First-principles data

compound & space group & case & functional & remark & result \\
\hline
4H-SiC & - & point defect Rh$_{\mathrm{i}}$, 4H polytype, charge 0, spin 1/2, about C1 symmetry, nucleus: Si with 3 C at 1.84 to 1.99 Å and 1 Rh at 2.14 Å, 2.66 Å from the atom with the most spin & HSE06 hybrid DFT & - & Voronoi atomic spin population ρ 0.022 electrons; N$_{s}$↑ − N$_{s}$↓ in the atom's PAW sphere 0.002 electrons; atomic p spin population ρ$_{p}$ (PAW sphere) 0.007 electrons; d-projected spin magnetization within the atom's PAW sphere -0.001 electrons \\
AlN & - & (Vac$_{\mathrm{Al}}$–Zr$_{\mathrm{Al}}$) defect complex, charge 0, spin 1, about Cs symmetry, nucleus: Al with 4 N at 1.87 to 1.89 Å, 1.87 Å from the atom with the most spin, mean of 2 alike, the lower in isotropic coupling's size of 2 such & DD-PBE0 on HSE06 geometries & - & Voronoi atomic spin population ρ 0.001 electrons \\
zircon-type ZrSiO$_{4}$ & - & (Vac$_{\mathrm{O}}$–F$_{\mathrm{O}}$) defect complex, charge 0, spin 1/2, about Cs symmetry, nucleus: F with 2 Zr at 2.09 to 2.28 Å and 1 Si at 2.33 Å, part of the defect, 2.33 Å from the atom with the most spin & PBEsol on HSE06 geometries & this charge is never the stable one & Voronoi atomic spin population ρ 0.051 electrons \\
InP & - & point defect Fe$_{\mathrm{In}}$, charge -1, spin 2, about D2d symmetry, nucleus: In with 4 P at 2.56 Å, 8.34 Å from the atom with the most spin, mean of 8 alike & PBEsol on HSE06 geometries & a mean over unlike nuclei or directions; another electronic state than HSE06's & Voronoi atomic spin population ρ 0.002 electrons \\
beta-Si$_{3}$N$_{4}$ & - & (Si$_{\mathrm{N}}$–Mg$_{\mathrm{Si}}$) defect complex, charge -2, spin 1/2, on the N site with 3 Si at a mean 1.74 Å, about Cs symmetry, nucleus: Si with 4 N at 1.69 to 1.74 Å, 4.14 Å from the atom with the most spin, mean of 2 alike & r2SCAN on HSE06 geometries & - & Voronoi atomic spin population ρ 0.010 electrons \\
Ge & - & (Vac$_{\mathrm{Ge}}$–In$_{\mathrm{Ge}}$) defect complex, at the measured lattice, charge -2, spin 1/2, about C2h symmetry, nucleus: In with 6 Ge at 2.83 to 2.86 Å, part of the defect, 2.85 Å from the atom with the most spin & r2SCAN on HSE06 geometries & probably depends on the cell's size; sensitive to the k-mesh & Voronoi atomic spin population ρ -0.002 electrons \\
baddeleyite-type HfO$_{2}$ & - & (Vac$_{\mathrm{O}}$–W$_{\mathrm{Hf}}$) defect complex, charge 0, spin 1, on the O site with 4 Hf at a mean 2.20 Å, about C1 symmetry, nucleus: W with 6 O at 2.06 to 2.19 Å, part of the defect and with the most spin & HSE06 hybrid DFT & - & Voronoi atomic spin population ρ 1.611 electrons; N$_{s}$↑ − N$_{s}$↓ in the atom's PAW sphere 0.091 electrons; atomic p spin population ρ$_{p}$ (PAW sphere) 0.006 electrons; d-projected spin magnetization within the atom's PAW sphere 1.453 electrons; f-projected spin magnetization within the atom's PAW sphere 0.001 electrons \\
hexagonal La2O3 & P-3m1 & Zn on La's site, charge +1, spin 1, about Cs symmetry, nucleus: La with 7 O at 2.35 to 2.81 Å, 2.76 Å from the atom with the most spin, mean of 2 alike & DD-PBE0 on HSE06 geometries & a lower, rearranged state exists & Voronoi atomic spin population ρ -0.005 electrons \\
sinoite (Si$_{2}$N$_{2}$O) & - & (P$_{\mathrm{Si}}$–B$_{\mathrm{Si}}$) defect complex, charge -1, spin 1/2, about C1 symmetry, nucleus: Si with 1 O at 1.63 Å and 3 N at 1.71 to 1.74 Å, 3.16 Å from the atom with the most spin & PBEsol on HSE06 geometries & this charge is never the stable one & Voronoi atomic spin population ρ 0.023 electrons \\
GaN & - & (H$_{\mathrm{i}}$–Ca$_{\mathrm{Ga}}$) defect complex, charge +1, spin 1/2, about C1 symmetry, nucleus: Ga with 4 N at 1.93 to 1.95 Å, 4.69 Å from the atom with the most spin & PBEsol on HSE06 geometries & - & Voronoi atomic spin population ρ 0.003 electrons \\
HfZrO4 & Pc & Ga on Hf's site next to Si on Hf's site, polar orthorhombic phase, Hf and Zr in alternate (001) planes, charge 0, spin 1/2, about C1 symmetry, nucleus: Si with 6 O at 1.74 to 1.91 Å, part of the defect, 1.74 Å from the atom with the most spin & r2SCAN on HSE06 geometries & a lower, rearranged state exists & Voronoi atomic spin population ρ -0.013 electrons \\
rutile SnO2 & P42/mnm & Ir on Sn's site, charge +2, spin 1/2, about D2h symmetry, nucleus: Sn with 6 O at 2.04 to 2.16 Å, 3.75 Å from the atom with the most spin, mean of 4 alike & PBEsol on HSE06 geometries & - & Voronoi atomic spin population ρ 0.000 electrons \\